First-principles data

When Ag2LaRh (Cmcm) is calculated with PBEsol+DMFT, the largest local d moment surviving at long times in the paramagnet is 0.055 μB, the largest instantaneous d-shell magnetic moment is 1.133 μB and the m*/m_band is 1.060.